DFT results

formula; space group; theory; computed energy gap [eV]
ordered Ta₀.₂₅Nb₀.₇₅S₂; C2/m; HISS; 0.00
WAs2; C2/m; LDA; 0.00
Ta₄V₂C₃; P3m1; HSE06; 0.00
Li₃SbSeS₃; Cm; vdW-DF3-opt2; 1.70